First-principles data

Ba3Rh2MoO9 in P6_3/mmc; r²SCAN; shear modulus: 62.5 GPa; elastic modulus (E): 164 GPa; Poisson's ratio: 0.31; mass density: 7.03 g cm⁻³; bulk modulus of elasticity: 144 GPa; universal anisotropic index: 0.12
BaDyFe4O7 in P1; r2SCAN+U; shear modulus: 34.2 GPa; elastic modulus (E): 93.1 GPa; Poisson's ratio: 0.36; mass density: 5.85 g cm⁻³; bulk modulus of elasticity: 108 GPa; universal anisotropic index: 0.58
La12SnGe4S28 in P1; r²SCAN; shear modulus: 30.0 GPa; elastic modulus (E): 77.5 GPa; Poisson's ratio: 0.29; mass density: 4.49 g cm⁻³; bulk modulus of elasticity: 61.7 GPa; universal anisotropic index: 0.15
HfZrSbP in P63mc; r²SCAN; shear modulus: 74.1 GPa; elastic modulus (E): 186 GPa; Poisson's ratio: 0.25; mass density: 8.38 g cm⁻³; bulk modulus of elasticity: 124 GPa; universal anisotropic index: 0.74
Ba4ZnAl3 in Pmm2; r²SCAN; shear modulus: 11.3 GPa; elastic modulus (E): 29.1 GPa; Poisson's ratio: 0.29; mass density: 3.91 g cm⁻³; bulk modulus of elasticity: 23.2 GPa; universal anisotropic index: 2.6
LiLa2NbO6 in P2_1/c; r²SCAN; shear modulus: 56.9 GPa; elastic modulus (E): 144 GPa; Poisson's ratio: 0.27; mass density: 6.10 g cm⁻³; bulk modulus of elasticity: 101 GPa; universal anisotropic index: 0.52
Rb3Cu2Cl7 in Ccce; r2SCAN+rVV10; shear modulus: 10.6 GPa; elastic modulus (E): 27.6 GPa; Poisson's ratio: 0.30; mass density: 3.39 g cm⁻³; bulk modulus of elasticity: 22.5 GPa; universal anisotropic index: 1.2
MnNi2Cu in P4/mmm; r²SCAN; shear modulus: 79.7 GPa; elastic modulus (E): 207 GPa; Poisson's ratio: 0.30; mass density: 8.56 g cm⁻³; bulk modulus of elasticity: 174 GPa; universal anisotropic index: 1.4
Ca4MgAu in F-43m; r²SCAN; shear modulus: 11.2 GPa; elastic modulus (E): 29.7 GPa; Poisson's ratio: 0.33; mass density: 3.24 g cm⁻³; bulk modulus of elasticity: 29.3 GPa; universal anisotropic index: 0.03
Ca2SnN in Cmcm; r²SCAN; shear modulus: 34.3 GPa; elastic modulus (E): 85.1 GPa; Poisson's ratio: 0.24; mass density: 4.08 g cm⁻³; bulk modulus of elasticity: 54.3 GPa; universal anisotropic index: 0.37
magnesium thiogallate in R-3m; r2SCAN+rVV10; shear modulus: 24.4 GPa; elastic modulus (E): 61.5 GPa; Poisson's ratio: 0.26; mass density: 3.36 g cm⁻³; bulk modulus of elasticity: 38.6 GPa; universal anisotropic index: 1.5
C13H14Br2 in P-1; r2SCAN+rVV10; shear modulus: 4.6 GPa; elastic modulus (E): 11.8 GPa; Poisson's ratio: 0.28; mass density: 1.81 g cm⁻³; bulk modulus of elasticity: 8.7 GPa; universal anisotropic index: 3.7
Sc2O2(SeO3) in P21/c; r²SCAN; shear modulus: 52.5 GPa; elastic modulus (E): 133 GPa; Poisson's ratio: 0.26; mass density: 3.84 g cm⁻³; bulk modulus of elasticity: 91.2 GPa; universal anisotropic index: 0.24
ordered Hf0.5Zr1.5Zn in P4/mmm; r²SCAN; shear modulus: 39.9 GPa; elastic modulus (E): 106 GPa; Poisson's ratio: 0.33; mass density: 8.07 g cm⁻³; bulk modulus of elasticity: 106 GPa; universal anisotropic index: 4.4
TaNbWMn in P4mm; r²SCAN; shear modulus: 87.4 GPa; elastic modulus (E): 234 GPa; Poisson's ratio: 0.34; mass density: 13.6 g cm⁻³; bulk modulus of elasticity: 243 GPa; universal anisotropic index: 0.33
CaCo2GeC in Cmcm; r²SCAN; shear modulus: 76.8 GPa; elastic modulus (E): 194 GPa; Poisson's ratio: 0.27; mass density: 5.95 g cm⁻³; bulk modulus of elasticity: 138 GPa; universal anisotropic index: 0.22
Rh2Zn6Ga in C2/m; r²SCAN; shear modulus: 48.2 GPa; elastic modulus (E): 129 GPa; Poisson's ratio: 0.34; mass density: 8.97 g cm⁻³; bulk modulus of elasticity: 134 GPa; universal anisotropic index: 1.6
CaGa2P2 in R-3m; r²SCAN; shear modulus: 52.4 GPa; elastic modulus (E): 126 GPa; Poisson's ratio: 0.20; mass density: 3.83 g cm⁻³; bulk modulus of elasticity: 71.1 GPa; universal anisotropic index: 0.48; vs experimental value: CaGa2P2 (hexagonal, P63/mmc): density 3.853 g/cm³ (single crystal, 200 K, X-ray density)
YRh4Zn3 in P4/mmm; r²SCAN; shear modulus: 66.5 GPa; elastic modulus (E): 175 GPa; Poisson's ratio: 0.32; mass density: 9.75 g cm⁻³; bulk modulus of elasticity: 161 GPa; universal anisotropic index: 0.20
Y4BiSb3 in Pm-3m; r2SCAN+rVV10; shear modulus: 40.2 GPa; elastic modulus (E): 99.7 GPa; Poisson's ratio: 0.24; mass density: 6.44 g cm⁻³; bulk modulus of elasticity: 64.4 GPa; universal anisotropic index: 1.1
hcp Cu in P63/mmc; r²SCAN; shear modulus: 55.0 GPa; elastic modulus (E): 148 GPa; Poisson's ratio: 0.35; mass density: 9.22 g cm⁻³; bulk modulus of elasticity: 163 GPa; universal anisotropic index: 0.38; vs experimental value: Cu (Fm-3m): shear modulus 48 GPa (polycrystal, 293 K), Young's modulus 124 GPa (bulk); Cu (cubic, Fm-3m): density 8.92 g/cm³ (293 K); Cu (fcc, Fm-3m): Poisson's ratio 0.33 (approximate); Cu (phase not stated): bulk modulus 137 GPa (measurement temperature between 1 and 300 K)
Ge7F16 in Cc; r2SCAN+rVV10; shear modulus: 13.7 GPa; elastic modulus (E): 34.6 GPa; Poisson's ratio: 0.26; mass density: 4.09 g cm⁻³; bulk modulus of elasticity: 24.0 GPa; universal anisotropic index: 0.40
Gd2(C2O4)(HPO3)2·4H2O in P-1; r²SCAN; shear modulus: 22.8 GPa; elastic modulus (E): 58.4 GPa; Poisson's ratio: 0.28; mass density: 3.30 g cm⁻³; bulk modulus of elasticity: 37.6 GPa; universal anisotropic index: 2.3
rhombohedral PrZnPO; r²SCAN; shear modulus: 55.6 GPa; elastic modulus (E): 141 GPa; Poisson's ratio: 0.27; mass density: 5.80 g cm⁻³; bulk modulus of elasticity: 102 GPa; universal anisotropic index: 0.09